First-principles data

Formula & Symmetry & Method & Remark & Highest phonon wavenumber at q = 0 (without LO–TO splitting) [cm^-1] \\
\hline
orthorhombic BaGe2 & - & r²SCAN & without LO-TO splitting & 289 \\
Na3SbO4 & P2/c & r2SCANh & without LO-TO splitting & 680 \\
ordered Mg0.25Hg0.75Te & #215 & r2SCAN+rVV10 & without LO-TO splitting & 250 \\
beta-VO(SO4) & #62 & r2SCAN+U & without LO-TO splitting & 1216 \\
Ta9VO25 & #82 & r²SCAN & without LO-TO splitting & 1030 \\
SrLu2O4 & #63 & PBE0 & without LO-TO splitting & 619 \\
GaMoO4 & #109 & r2SCAN+U & without LO-TO splitting & 842 \\
CuBC4N4 & #215 & r2SCAN+rVV10 & without LO-TO splitting & 2318 \\